First-principles data

According to B3LYP-D4/C-PCM with no outer waters, La(C2H3O2)(OH)(H2O)7⁺ (aq) (capped square antiprismatic, singlet, ligand bound by 1 carboxyl O; ligand, in any protonation state: acetate) has a La–O(carboxyl) bond length of 2.572 Å, a lanthanum–hydroxide bond length of 2.508 Å, a shortest bond distance between lanthanum and an aqua ligand of 2.657 Å and a maximum La–O(water) bond length of 2.830 Å.
According to LDA on r2SCAN+rVV10 geometries, a shorted metal-ferroelectric-metal structure of Pca2_1 Hf0.5Zr0.5O2(001) with Ti-terminated TiN(111) as top and bottom electrodes (8 cation planes thick, ordered alloy, rock-salt TiN strained to fit the film, single domain, polarization counted from cubic fluorite, with Ga in place of all the outermost cations and 1/2 O removed for each outermost cation at its top interface, polarized away from the top interface) (remark: the same calculation in HSE06 missed its lab check; an interface reacted; the film became distorted at an interface) has a Schottky barrier for electrons Φ_Bn (P away from the contact) of 1.92 eV, a φ_Bn at the interface where P points from the film into the electrode of 0.24 eV, a hole barrier Φ_h at the interface with negative bound polarization charge of 2.10 eV and a p-type Schottky barrier with polarisation pointing towards the interface of 3.77 eV.
At the DFT (r2SCAN) level, an O atom (bonded to 2 Ga and 2 Zn; 2.85 Å from the defect) at an O vacancy (charge 0; the missing O was bonded to 2 Ga and 1 Zn; nearest metals Ga at 1.5 Å, Ga at 1.6 Å, Zn at 2.4 Å, Zn at 3.1 Å and Ga at 3.2 Å) in amorphous gallium-zinc oxide (2:1 Ga:Zn) (remark: such values missed their lab check; a learned potential made the glass) shows a ¹⁷O NMR quadrupolar coupling parameter C_Q of -2.87 MHz and an asymmetry η_Q of the quadrupole coupling tensor of 0.81.
At the r2SCAN on r2SCAN+rVV10 geometries level, a surface Ti atom (bonded to 5 N, and to F of the adsorbate; 0.2 Å above the adsorbate-free surface's top heavy atom; one of 3 alike) beside reacted SF4 (split into FS (on Ti) and 3 × F (on Ti)) on pristine TiN(100) (adsorption density 0.86 nm⁻²) (remark: other products may be lower) shows a ground-state partial charge on Ti from Bader analysis of 2.06 e, a Ti Bader charge (core-hole state, incl. hole charge) of 1.70 e and a full span of initial-state Ti 2p3/2 XPS shifts within the set of like atoms (highest − lowest) of 0.07 eV.
According to r2SCAN+rVV10, diamond(111), with one H on each top C atom, after adsorbing 1.1 O per nm² (0.88 nm^2 surface supercell) has an initial-state mean Bader charge of the surface carbon atoms that go on to bond 1 added O of 0.02 e, a post-modification mean Bader charge of surface C bound to 1 added O of 0.48 e, a pre-modification average C–C back-bond distance (bonds that remain unbroken) at surface C sites that bind 1 added O of 1.532 Å and a mean interatomic distance along intact C–C back bonds in the modified surface, for surface C binding 1 added O of 1.539 Å.
According to r2SCAN+rVV10, the reaction OH* + NH3 → NH2* + H2O (surface group's replacement) on hydroxylated m-HfO2(-111) surface with 2.3 nm⁻² terminal and 2.3 nm⁻² bridging OH (slab area 1.31 nm² per cell) has an energy of the slab's highest occupied state with respect to vacuum prior to reaction of -7.02 eV, a vacuum-referenced LUMO level of the slab prior to the reaction of -2.18 eV, a highest occupied level of the slab relative to the vacuum level after the reaction and removal of any gaseous product of -5.67 eV and an E_LUMO of the reacted slab vs. vacuum (any gas-phase product removed) of -1.92 eV.
According to rev-vdW-DF2 on r2SCAN+rVV10 geometries, an isolated Pt adatom on free-standing 1H-phase monolayer MoS2 with one S vacancy in the top surface, strained biaxially by +4% (tensile) (remark: not checked against measurements) has an E_b(top→bottom) through the sheet, referenced to the landing site of 3.77 eV and a through-sheet diffusion barrier from below, starting at the landing site of 1.03 eV.
At the DFT (r2SCAN) level, the Mn-S pair (Mn on Cu's site and S on Cu's site) in Cu (Fm-3m) (108-site supercell, 2.50 Å apart, on lattice sites 2.53 Å apart, sharing 4 host neighbours) shows a closest S-Cu contact of 2.56 Å and an offset Δr(S) from the lattice site of 0.00 Å.
At the r2SCAN+rVV10 on rev-vdW-DF2 geometries level, an ordered monolayer of the silanetriol C7H10O3Si (O-H* + R-Si(OH)3 → O-Si(OH)2R* + H2O, R = benzyl) on β-Si3N4(0001) terminated with 6.0 OH nm⁻² and 6.0 NH nm⁻² (remark: not checked against measurements; the silanes aren't cross-linked; the uncoated surface has a lower, rebuilt form; a small difference, which magnifies errors) shows a reaction energy ΔE_r per molecule inserted into the monolayer (from 2.00 to 4.00 molecules/nm², negative if downhill) of -0.8 eV.
According to rev-vdW-DF2, the band of the Si-H stretch of SiH bonded to three Si (2 modes per cell) beside the reacting site before the step AsH3(g) → AsH2* + H* (at two bonded surface atoms (bare Si and bare Si)) on otherwise H-covered Si(110) (1.3 nm² cell) has a d_avg of the bonds involved in the stretching mode of 1.509 Å.
According to HSE06 on r2SCAN geometries, an In atom (bonded to 6 O at 2.12 to 2.32 Å) in amorphous In-Ga-Zn oxide (In:Ga:Zn = 3:1:1) (defect-free, quenched sample 5) (remark: such values missed their lab check, which had only other elements; a learned potential made the glass) has a quadrupole coupling constant C_Q of ¹¹⁵In of 132 MHz.
According to r2SCAN on HSE06 geometries, the N_O-V_In complex in cubic In2O3 (charge 0, spin 1, on the In site with 6 O at a mean 2.19 Å, about C1 symmetry, nucleus: In with 5 O at 2.10 to 2.20 Å and 1 N at 2.54 Å, 2.54 Å from the atom with the most spin) has a ¹¹⁵In nuclear quadrupole coupling constant of 258 MHz and a local spin population from Voronoi analysis of 0.028 electrons.
At the HSE06 on r2SCAN+rVV10 geometries level, polar o-HfO2 with 3.12% of the cations replaced by Mg and 1.56% of the O sites left vacant as compensation (coherent with the (001) plane of the polar phase at +2% biaxial strain, in its own most stable orientation, one SQS supercell (Hf31MgO63)) (remark: not checked against measurements) shows a theoretical bandgap (counting any defect levels) of 5.41 eV.
According to HSE06 on r2SCAN geometries, a Zn atom (neighbours O at 1.88, 1.89 and 1.94 Å; nearest metal Zn at 2.80 Å; 2.35 Å from the defect) at an O vacancy (charge +2; the missing O was bonded to 1 Ga and 3 Zn; nearest metals Zn at 1.8 Å, Zn at 2.1 Å, Zn at 2.3 Å, Ga at 2.5 Å and Zn at 3.2 Å) in amorphous Ga-Zn oxide (Ga:Zn = 1:5) (remark: such values missed their lab check; a learned potential made the glass) has a C_Q(⁶⁷Zn) of 53.6 MHz and an asymmetry η_Q of the quadrupole coupling tensor of 0.37.
At the hybrid DFT (HSE06) level, the Ti_Mg-H_i complex in MgO (Fm-3m) (charge 0, spin 1/2, about Cs symmetry, nucleus: Ti with 1 H at 1.62 Å and 6 O at 2.15 to 2.18 Å, part of the defect and with the most spin) (remark: not checked against measurements) shows a ⁴⁷Ti quadrupolar coupling constant of 46.8 MHz and an asymmetry of the EFG tensor of 0.67.
According to r2SCAN+rVV10, Ba,Mo co-doped antipolar orthorhombic Pbca HfO2 with 6.25% Ba and 6.25% Mo on the cation sites (stress-free, Hf28Ba2Mo2O64 SQS supercell, one configuration) (remark: not checked against measurements) has an energy relative to the polar orthorhombic Pca2_1 phase of -10.4 meV per formula unit.